Within r²SCAN+rVV10, C14H32N6 (P-1) is found to have a pressure derivative of the band gap of 62.9 meV/GPa, a computed band gap volume deformation potential of -0.85 eV, a computed dE_g^dir/d ln V of -1.32 eV and an inverse volume compressibility of 13.6 GPa.
Within r²SCAN+U, La2MgCrO6 (C2/m) is found to have a pressure derivative of the band gap of -4.0 meV/GPa, a computed band gap volume deformation potential of 0.66 eV, a computed dE_g^dir/d ln V of 0.66 eV, a logarithmic volume derivative of the magnetic moment of 0.32 and an inverse volume compressibility of 165 GPa.
NbRhS4 (Pmn21, no. 31) was studied in r²SCAN+rVV10, where its pressure derivative of the band gap equals -25.1 meV/GPa, its computed band gap volume deformation potential equals 0.88 eV, its computed dE_g^dir/d ln V equals 0.76 eV and its inverse volume compressibility equals 35.1 GPa.
Within r²SCAN, MnCr2TiSe6 (R3, no. 146) is found to have a pressure derivative of the band gap of -6.2 meV/GPa, a computed band gap volume deformation potential of 0.47 eV, a computed dE_g^dir/d ln V of 0.86 eV, a logarithmic volume derivative of the magnetic moment of 0.40 and an inverse volume compressibility of 76.0 GPa.
Within r²SCAN, copper(II) hexafluorotitanate (CuTiF6) (I4/mmm, no. 139) is found to have a pressure derivative of the band gap of -54.5 meV/GPa, a computed band gap volume deformation potential of 4.26 eV, a computed dE_g^dir/d ln V of 4.02 eV, a logarithmic volume derivative of the magnetic moment of 0.07 and an inverse volume compressibility of 78.2 GPa.
C2H4LiNaO5 (P-1, no. 2) was studied in r²SCAN+rVV10, where its pressure derivative of the band gap equals -47.0 meV/GPa, its computed band gap volume deformation potential equals 1.10 eV, its computed dE_g^dir/d ln V equals 0.90 eV and its inverse volume compressibility equals 23.3 GPa.
NaLi2BO3 (P21/c, no. 14) was studied in r²SCAN, where its pressure derivative of the band gap equals 65.5 meV/GPa, its computed band gap volume deformation potential equals -4.48 eV, its computed dE_g^dir/d ln V equals -4.84 eV and its inverse volume compressibility equals 68.4 GPa.
Within r²SCAN, Ga4Al2O9 (P-3c1, no. 165) is found to have a pressure derivative of the band gap of 47.3 meV/GPa, a computed band gap volume deformation potential of -11.4 eV, a computed dE_g^dir/d ln V of -11.8 eV and an inverse volume compressibility of 242 GPa.
Y2Ag3ScTe6 (C2/m, no. 12) was studied in r²SCAN+rVV10, where its pressure derivative of the band gap equals -24.8 meV/GPa, its computed band gap volume deformation potential equals 1.25 eV, its computed dE_g^dir/d ln V equals 0.78 eV and its inverse volume compressibility equals 50.2 GPa.
Within r²SCAN+U+rVV10, Mn4SiO4(TeO3)Br2 (P21/m, no. 11) is found to have a pressure derivative of the band gap of -76.1 meV/GPa, a computed band gap volume deformation potential of 4.50 eV, a computed dE_g^dir/d ln V of 4.58 eV, a logarithmic volume derivative of the magnetic moment of 0.05 and an inverse volume compressibility of 59.1 GPa.
Within r²SCAN+U, Ba2FeF6 (Cmce, no. 64) is found to have a pressure derivative of the band gap of -16.8 meV/GPa, a computed band gap volume deformation potential of 0.99 eV, a computed dE_g^dir/d ln V of 0.85 eV, a logarithmic volume derivative of the magnetic moment of 0.02 and an inverse volume compressibility of 58.9 GPa.
C8H8O4Zn (P-1, no. 2) was studied in r²SCAN+rVV10, where its pressure derivative of the band gap equals -202 meV/GPa, its computed band gap volume deformation potential equals 3.17 eV, its computed dE_g^dir/d ln V equals 3.17 eV and its inverse volume compressibility equals 15.7 GPa.
Dy-211 (BaDy2CuO5) was studied in r²SCAN (remark: 4f levels left out; 4f moments left out), where its pressure derivative of the band gap equals 1.0 meV/GPa, its computed band gap volume deformation potential equals -0.13 eV, its computed dE_g^dir/d ln V equals -0.06 eV, its logarithmic volume derivative of the magnetic moment equals 0.05 and its inverse volume compressibility equals 135 GPa.
C7H5ONS (P21, no. 4) was studied in r²SCAN+rVV10, where its pressure derivative of the band gap equals -229 meV/GPa, its computed band gap volume deformation potential equals 2.72 eV, its computed dE_g^dir/d ln V equals 0.22 eV and its inverse volume compressibility equals 11.9 GPa.
Within r²SCAN+U, NiZrF6 (R-3, no. 148) is found to have a pressure derivative of the band gap of -52.3 meV/GPa, a computed band gap volume deformation potential of 0.47 eV, a computed dE_g^dir/d ln V of 0.42 eV, a logarithmic volume derivative of the magnetic moment of -0.01 and an inverse volume compressibility of 9.0 GPa.
Within r²SCAN, Ba2YBiO6 (C2/m) is found to have a pressure derivative of the band gap of 57.4 meV/GPa, a computed band gap volume deformation potential of -7.27 eV, a computed dE_g^dir/d ln V of -7.41 eV and an inverse volume compressibility of 127 GPa.